DFT results

At the DFT-PBEsol level, Ca2La4In2SO (I4/mmm) (remark: doubtful: the cell and its end members may not have kept one structure) shows an E_mix (ref. CaLa2InO and CaLa2InS, both P4/mmm) of -4.490 meV/atom.